| compound | symmetry | case | theory | result |
|---|---|---|---|---|
| tetragonal Ag2HgSiTe4 | I-4, tetragonal | temperature: 600, carriers: holes, doping: 19 | DFT-r2SCAN | ratio of the maximum p-type power factor along the best axis to the worst-axis power factor at the same carrier concentration (AMSET, 600 K) 1.1; p-type zT_max at 600 K for an assumed κ_lat 0.54; hole deformation potential Ξh 2.7 eV; high-frequency dielectric constant used as input to AMSET 10.8; AMSET input static dielectric constant ε0 15.5; effective polar phonon frequency in energy units 10 meV |
| TiCuGe | Pnma | (112) surface | r²SCAN+rVV10 | work function 4.62 eV |
| monoclinic As6Ga2In4Sr3 | C2/c, monoclinic | - | Meep, on r²SCAN | WGP ER (λ = 365 nm) 54.1 dB; optical transmission through the wire-grid polarizer (WGP) at 365 nm 59 % |
| triclinic Cl6Ga3In3Se5Te | P-1, triclinic | - | DFT-HSE06 | formation enthalpy -0.92 eV atom⁻¹ |